[a mean-field microkinetic model on rev-vdW-DF2 (worse than guessing on published processes)] three-step CpMo(CO)2(NO)–NH3–H2 sequence for thermal ALD of Mo on Mo(110), doses: 10 Pa for 2 s then 100 Pa for 10 s then 100 Pa for 10 s, with 5 s purges (remark: this model missed its lab check; the model has no sink for the precursor's carbon, so any that stays limits growth; no growth of Mo, with solid C favoured; that may be false, as this functional puts deposition too far uphill): net number of Mo atoms deposited per unit area per cycle at 100 °C = 0.00 atoms/nm², net number of Mo atoms deposited per unit area per cycle at 200 °C = 0.00 atoms/nm², net number of Mo atoms deposited per unit area per cycle at 300 °C = 0.00 atoms/nm²
[a mean-field microkinetic model on RPBE//rev-vdW-DF2 (worse than guessing on published processes)] thermal atomic layer deposition of Mo3Si from MoF6, followed by SiHCl3 and then H2, on the Si-terminated Mo3Si(110) surface, doses: 10 Pa for 2 s then 100 Pa for 10 s then 100 Pa for 10 s, with 5 s purges (remark: this model missed its lab check; some by-products' volatility is assumed; saturation is unsure, as dense layers rebuild the surface; self-limited growth, off the film's composition): net number of Mo atoms deposited per unit area per cycle at 200 °C = 0.20 atoms/nm², net number of Si atoms deposited per unit area per cycle at 200 °C = 0.00 atoms/nm², net number of Mo atoms deposited per unit area per cycle at 300 °C = 0.34 atoms/nm², net number of Si atoms deposited per unit area per cycle at 300 °C = 0.00 atoms/nm²